DFT results

r2SCAN meta-GGA run on Ir3Mn (Pmmm, #47) finished: average partial charge on manganese by Bader partitioning = 0.91 e, average partial charge on iridium by Bader partitioning = -0.30 e
r2SCAN meta-GGA run on Sn3IrRh2Sc3 (P-62m, #189) finished: mean atoms-in-molecules (AIM) basin volume for Sc = 11.1 Å3, mean atoms-in-molecules (AIM) basin volume for Rh = 24.7 Å3, mean atoms-in-molecules (AIM) basin volume for Ir = 23.1 Å3, mean atoms-in-molecules (AIM) basin volume for Sn = 21.4 Å3
r2SCAN+rVV10 run on NaH6TeO6F (R3, #146) finished: elastic stiffness constant C15 = -3.9 GPa
r2SCAN meta-GGA run on Al10Ca7 (R-3m, #166) (remark: metallic, and in good metals electrons carry most of the heat) finished: B/G = 1.51, longitudinal wave speed cL = 6.24 km/s, shear sound velocity = 3.70 km/s, average acoustic velocity = 4.10 km/s, Debye temperature = 421 K, minimum lattice thermal conductivity κ_min = 0.90 W/m-K